DFT results

transition-state theory on HSE06-D3(BJ)//r²SCAN+rVV10 gives the reaction SiHCl3(g) → SiHCl2* + Cl* (dissociative adsorption) at two neighbouring top atoms (bare Si and bare Si) on Si(111) surface with all other surface sites capped by H (1.15 nm² simulation cell) (remark: r2SCAN+rVV10 missed its lab check on barriers) a log10 of the rate constant of crossing the barrier in s⁻¹ (from the adsorbed state, 800 °C) of 10.6 and a log10 of the rate constant of crossing the barrier in s⁻¹ (from the adsorbed state, 1000 °C) of 10.9.